{"formula": "β-SiC", "case": "Ga atom occupying a C lattice site (Ga_C)", "xc": "G0W0@r2SCAN + r2SCAN relaxation energies", "remark": "not converged with the cell's size; not checked against measurements", "(0/-) charge transition level above the VBM [eV]": 1.81, "lab value": "SiC (3C, F-43m): defect level above the valence band 0.344 eV (for Ga, 300 K, acceptor)"}
{"formula": "cubic ZnTe", "case": "interstitial Na atom (Na_i)", "xc": "DD-RSH-CAM + a hydrogenic model with r2SCAN's band mass", "remark": "a lower state may be missing; spin-orbit coupling matters here, and is left out; this method missed its lab check", "(+/0) charge transition level above the VBM [eV]": 2.79, "(+/0) charge transition level below the CBM [eV]": 0.02}
{"formula": "beta-Si3N4", "case": "vacant N site (Va_N), at the N site with 3 Si neighbors (average distance 1.73 Å), spin moment 0 μB in the +1 charge state and 1 μB in the 0 charge state", "xc": "DD-r2SCAN", "(+/0) charge transition level above the VBM [eV]": 3.37, "(+/0) charge transition level below the CBM [eV]": 3.59}
{"formula": "cubic CeO2", "case": "interstitial C atom (C_i)", "xc": "r2SCAN with HSE06 band edges", "remark": "r2SCAN misplaces the host's 4f levels; a lower state may be missing; the host's gap may be too narrow; the carriers probably lie mostly on the host's atoms", "(4+/3+) charge transition level above the VBM [eV]": 2.32, "(4+/3+) charge transition level below the CBM [eV]": 1.31}
{"formula": "isolated germanium adatom on an unsupported 2H-MoS2 monolayer", "xc": "rev-vdW-DF2", "remark": "such values missed their lab check", "(2+/+) charge transition level above the VBM [eV]": 0.00, "(2+/+) charge transition level below the CBM [eV]": 1.72, "position of the +2/+1 defect transition level relative to E_vac [eV]": -6.16, "(+/0) charge transition level above the VBM [eV]": 0.86, "(+/0) charge transition level below the CBM [eV]": 0.87, "position of the +1/0 defect transition level relative to E_vac [eV]": -5.30}
{"formula": "3C-GaP", "case": "vanadium atom occupying a Ga lattice site", "xc": "HSE", "remark": "less sure for a partly filled d or f shell; this method missed its lab check", "(0/-) charge transition level above the VBM [eV]": 1.61, "(0/-) charge transition level below the CBM [eV]": 0.65}
{"formula": "adatom of Au on free-standing monolayer WS2 (2H) under 2% biaxial compression", "xc": "dielectric-dependent range-separated hybrid r2SCAN", "remark": "such values missed their lab check", "(+/0) charge transition level above the VBM [eV]": 0.63, "(+/0) charge transition level below the CBM [eV]": 2.49, "position of the +1/0 defect transition level relative to E_vac [eV]": -5.73, "(0/-) charge transition level above the VBM [eV]": 2.48, "(0/-) charge transition level below the CBM [eV]": 0.65, "position of the 0/-1 defect transition level relative to E_vac [eV]": -3.88}
{"formula": "substitutional Nb on the W site in freestanding 2H-WTe2 monolayer", "xc": "r2SCAN+rVV10", "remark": "depends on the cell's size; such values missed their lab check", "(0/-) charge transition level above the VBM [eV]": 0.36, "(0/-) charge transition level below the CBM [eV]": 0.82, "position of the 0/-1 defect transition level relative to E_vac [eV]": -4.52}
{"formula": "ordered Hf0.5Zr0.5O2", "sg": "#7", "case": "F atom occupying an O lattice site adjacent to a N atom occupying an O lattice site (F_O–N_O), alloy with ordered site occupancies, energetically preferred defect structure taken separately for each charge", "xc": "HSE", "remark": "not checked against measurements", "(0/-) charge transition level above the VBM [eV]": 5.39, "pressure coefficient of the (0/-1) transition level relative to the valence band maximum [meV/GPa]": 17, "pressure coefficient of the (0/-1) transition level relative to the conduction band, as depth below the CBM [meV/GPa]": -6}
{"formula": "baddeleyite-type HfO2", "case": "interstitial Ta atom (Ta_i), spin magnetic moments of 0 and 1 μB in charge states +1 and 0, respectively", "xc": "DD-r2SCAN", "(+/0) charge transition level above the VBM [eV]": 5.10, "(+/0) charge transition level below the CBM [eV]": 1.48}
{"formula": "quartz (SiO2)", "sg": "#154", "case": "C atom occupying a Si lattice site adjacent to a vacant O site (C_Si–Va_O), most stable configuration of each charge state", "xc": "r²SCAN", "remark": "one charge would lose its carrier to a band; not checked against measurements", "(-/2-) charge transition level above the VBM [eV]": 6.64}
{"formula": "Nb on Mo's site beside an adatom of H in free-standing monolayer 2H-MoTe2", "xc": "HSE", "remark": "the defect holds the carrier little better than the perfect sheet does; the same atoms are lower as another defect; such values missed their lab check", "(0/-) charge transition level above the VBM [eV]": 1.62, "(0/-) charge transition level below the CBM [eV]": -0.05, "position of the 0/-1 defect transition level relative to E_vac [eV]": -3.59}